Computed values

With DFT (r2SCAN), we obtain for Ba4CaHf3O12 (Im-3m, #229) a magnetisation of 0.077 T and a spin polarisation at Fermi level of -99 %.